pristine (010) facet of Pnma NiSi (smallest lattice constant b), N atom (bonded to C and W, and to Si of the surface) of intact adsorbed W(NtBu)2(NMe2)2, coverage 0.44 × 10¹⁴ cm⁻²
functional: RPBE ΔSCF on r2SCAN+rVV10 geometries
remark: not checked against measurements; the thin slab distorts; the surface is metastable, as it has a lower form; partly dissociated, with a bond stretched by over 18%
core-level N 1s binding-energy shift (relative to N bonded to C and W in gaseous W(NtBu)2(NMe2)2, after adding the adsorbate-free surface's work function): 0.01 eV

Si$_{3}$N$_{4}$ on polar Al$_{0.25}$Ga$_{0.75}$N surfaces, N atom (bonded to 1 H at 1.02 Å and 2 Si at 1.75 to 1.81 Å; 2.7 Å from the defect's centre; 2.2 Å into the amorphous Si3N4 from the interface at the N face (000-1) of Al0.25Ga0.75N) at an N vacancy (charge -1; 3.7 Å into the amorphous Si3N4 from the interface at the N face (000-1) of Al0.25Ga0.75N) in a stack
functional: PBEsol ΔSCF on HSE06 geometries
remark: atoms' shifts narrowly missed their lab check; one small model of the interface
change in the same atom's N 1s binding energy on introducing the defect: -0.26 eV
N 1s initial-state shift referenced to the same atom without the defect: -0.29 eV
final-state component of the N 1s CLS vs. the same atom in the defect-free cell: 0.03 eV

clean m-HfO$_{2}$(001), N atom (bonded to 2 C and Si, and to Hf of the surface) of intact adsorbed SiMe2(NMe2)2, coverage 0.95 × 10¹⁴ cm⁻²
functional: PBEsol ΔSCF on r2SCAN+rVV10 geometries
remark: not checked against measurements; the surface is metastable, as it has a lower form; a bond of the surface opens
N 1s XPS chemical shift vs. N bonded to 2 C and one Si in gas-phase BDMADMS: 1.26 eV

clean TiN(100) surface, N atom (bonded to 2 C and Hf, and to Ti of the surface; N-C 1.47 Å, N-Hf 2.16 Å, N-surface Ti 2.29 Å) of intact adsorbed HfCp(NMe2)3, coverage 0.86 × 10¹⁴ cm⁻²
functional: PBEsol ΔSCF on r2SCAN+rVV10 geometries
remark: not checked against measurements; the hole is probably overscreened in this small cell
core-level N 1s binding-energy shift (relative to N bonded to 2 C and Hf in gaseous HfCp(NMe2)3, a mean over 3 such atoms, after adding the adsorbate-free surface's work function): -0.60 eV

SiO$_{2}$ on the Si$_{3}$N$_{4}$ substrate, N atom (bonded to 3 Si at 1.72 to 1.79 Å; 3.2 Å from the defect's centre; 0.9 Å into the amorphous SiO2 from the interface) at an N vacancy with added Cl (charge +2; 1.9 Å into the amorphous SiO2 from the interface) in a stack
functional: r2SCAN ΔSCF on HSE06 geometries
remark: atoms' shifts narrowly missed their lab check; one small model of the interface; atoms move off their sites; includes this model's interface dipole
N 1s chemical shift from the average binding energy in the bulk-like region of the amorphous Si$_{3}$N$_{4}$ in the absence of the defect: 2.35 eV

hydroxylated (010) surface of β-Ga$_{2}$O$_{3}$ with OH densities of 5.8 nm⁻² (terminal) and 5.8 nm⁻² (bridging), N atom (in C11H25HfN3; bonded to 2 C and Hf) of reacted HfCp(NMe2)3 (turned into C11H25HfN3 (with H2 from the slab, on O)), coverage 0.73 × 10¹⁴ cm⁻²
functional: HSE06 ΔSCF on r2SCAN+rVV10 geometries
remark: not checked against measurements; other products may be lower
core-level shift of N 1s, referenced to N bonded to 2 C and Hf in isolated HfCp(NMe2)3, mean of 3 such atoms: 0.25 eV

hydroxylated monoclinic ZrO$_{2}$(-111) surface (4.5 bridging OH/nm²), N atom (in C16H41HfN4; bonded to 2 C and Hf; N-C 1.45 to 1.46 Å, N-Hf 2.06 Å; one of 2 alike) of reacted Hf(NEt2)4 (turned into C16H41HfN4 (with H from the slab, on O)), coverage 0.56 × 10¹⁴ cm⁻²
functional: PBEsol ΔSCF on r2SCAN+rVV10 geometries
remark: not checked against measurements; other products may be lower
ΔBE(N 1s) relative to N bonded to 2 C and Hf in Hf(NEt2)4(g): -0.67 eV

β-Si3N4(0001) with 6.0 F and 6.0 NH per nm², N atom (in C6H18N3Zr; bonded to 2 C and Zr; one of 3 alike) of reacted Zr(NMe2)4 (split into C6H18FN3Zr (with F from the slab, with no bond to the surface) and C2H6N (on Si)), coverage 0.67 per nm²
functional: PBEsol ΔSCF on r2SCAN+rVV10 geometries
remark: not checked against measurements; other products may be lower
N 1s binding energy shift with respect to N bound to 2 C and one Zr in gas-phase TDMAZr: 0.41 eV

Si3N4 on the polar faces of GaN, N atom (bonded to 1 Si at 1.94 Å and 3 Ga at 1.98 to 2.12 Å; 1.9 Å from the defect's centre; 0.6 Å into the GaN from the interface at the N face (000-1) of GaN) at a Si dangling bond (backed by three N) (charge +1; 0.6 Å into the amorphous Si3N4 from the interface at the N face (000-1) of GaN) in a stack
functional: HSE06 ΔSCF
remark: atoms' shifts narrowly missed their lab check; one small model of the interface
change in the same atom's N 1s binding energy on introducing the defect: 1.84 eV

uncovered (111) face of copper, N atom (in C6H14N; bonded to 2 C, and to 2 Cu of the surface) of the adsorbed product of the step SiH3(NiPr2) → SiH3* + NiPr2*, coverage 1.14 × 10¹⁴ cm⁻²
functional: r2SCAN ΔSCF on r2SCAN+rVV10 geometries
remark: not checked against measurements; the product may have lower forms
ΔBE(N 1s) vs. N bonded to 2 C and Si in SiH$_{3}$(NiPr$_{2}$)(g) (adsorbate-free surface work function added): -1.50 eV
initial-state part of the N 1s shift (relative to N bonded to 2 C and Si in gaseous SiH3(NiPr2), after adding the adsorbate-free surface's work function): 1.55 eV
final-state (screening) part of the N 1s shift (relative to N bonded to 2 C and Si in gaseous SiH3(NiPr2), after adding the adsorbate-free surface's work function): -3.05 eV

uncovered (110) face of tungsten, N atom (bonded to N and O, and to 2 W of the surface) of intact adsorbed N2O, coverage 0.88 × 10¹⁴ cm⁻²
functional: PBEsol ΔSCF on r2SCAN+rVV10 geometries
remark: not checked against measurements; at best metastable, as a reacted form is lower
core-level N 1s binding-energy shift (relative to N bonded to N and O in gaseous N2O, after adding the adsorbate-free surface's work function): -7.35 eV

Ru(0001) with 1 ML of H in fcc sites, N atom (in C8H23N2Si; bonded to 2 C and Si) of reacted SiH2(NEt2)2 (turned into C8H23N2Si (with H from the slab, on Ru)), coverage 0.63 × 10¹⁴ cm⁻²
functional: RPBE ΔSCF on r2SCAN+rVV10 geometries
remark: not checked against measurements; other products may be lower
core-level N 1s binding-energy shift (relative to N bonded to 2 C and Si in gaseous SiH2(NEt2)2, after adding the adsorbate-free surface's work function): -0.11 eV